Calculated properties

HSE12s predicts that Co2AgCu2Al5 [Cm] has a calculated electronic band gap of 0.00 eV. DFT (r2SCAN) predicts that LaScNiP2 [P63mc] (remark: doubtful: the gap is so narrow that the bands may be crossed or inverted) has a calculated electronic band gap of 0.03 eV. hybrid DFT (HSE06) predicts that the (100) Ga2AlN2As surface [Imm2] (d_slab = 5.1 Å) has a calculated electronic band gap of 0.00 eV. HSE12s gives BaLaCuS3 [P2_1/m] a calculated electronic band gap of 1.80 eV. sX-LDA gives a sheet of Ga2SeS [Pmn21] (1 layer) a calculated electronic band gap of 2.60 eV. HSE03 predicts that the (010) Ru3GaAl2 surface [Cmmm] (d_slab = 12.6 Å) has a calculated electronic band gap of 0.00 eV. HSE03+SOC predicts that CaMgGe [Pnma] has a calculated electronic band gap of 0.15 eV. r²SCAN+rVV10 predicts that the (100) Hf2WGa2 surface [P4/mbm] (d_slab = 13.8 Å) has a calculated electronic band gap of 0.00 eV. WC predicts that the (001) surface of Sr3Cu2Ge3 [Cmcm] (7.9 Å film) has a calculated electronic band gap of 0.00 eV. hybrid DFT (HSE06) predicts that Rh6Al6SiGe2 [R-3] has a calculated electronic band gap of 0.00 eV. hybrid DFT (HSE06) predicts that rock-salt CaSe [Fm-3m] has a calculated electronic band gap of 3.04 eV. When CaSe (Fm-3m) is measured, the band gap is 3.85 eV (NaCl type, single crystal, 2 K, indirect, X conduction band to Gamma valence band). rMS-RPBEl gives a film with its surfaces parallel to the (001) planes of Pt6Ni2Al (roughly 8 angstroms thick, using the ordered phase's crystallographic axes) a calculated electronic band gap of 0.00 eV. DFT (PBEsol) gives Ti4CuZn [P4/mmm] a calculated electronic band gap of 0.00 eV. PBEsol+DMFT predicts that the (010) Cr5MnRh6 surface [Cmmm] (d_slab = 5.6 Å) (remark: not the ground state) has a calculated electronic band gap of 0.00 eV. DFT (r2SCAN) gives the (010) Sr5Ca surface [Pmmn] (d_slab = 6.2 Å) a calculated electronic band gap of 0.00 eV. hybrid DFT (HSE06) gives the (311) Ag surface (d_slab = 8.6 Å) a calculated electronic band gap of 0.00 eV. Experiment gives bulk Ag (Fm-3m) a band gap of 0 eV (a metal, no gap). DFT-LDA predicts that Rh2Ir5Pt [C222] has a calculated electronic band gap of 0.00 eV. hybrid DFT (HSE06) predicts that the (10-10) surface of Zr2V3Ru [P63/mmc] (4.5 Å film) has a calculated electronic band gap of 0.00 eV. HISS+SOC gives the (11-20) surface of BaTlSb [P63mc] (9.7 Å film) a calculated electronic band gap of 0.99 eV. hybrid DFT (HSE06) gives the (110) surface of MnFe3PtPd [Pmm2] (4.3 Å film) a calculated electronic band gap of 0.00 eV. OFR2 gives CdPt2Ga [Fmmm] a calculated electronic band gap of 0.00 eV. DFT (PBEsol) gives the (11-20) surface of CoAl [P3m1] (6.7 Å film) a calculated electronic band gap of 0.00 eV. When bulk CoAl (Pm-3m) is measured, the band gap is 0 eV (metallic, no gap). HISS gives the (010) BaAgBiTe3 surface [P2_1/m] (d_slab = 4.5 Å) a calculated electronic band gap of 2.10 eV. hybrid DFT (HSE06) gives the (110) surface of PdAu3Al [C2/m] (11.4 Å film) a calculated electronic band gap of 0.00 eV.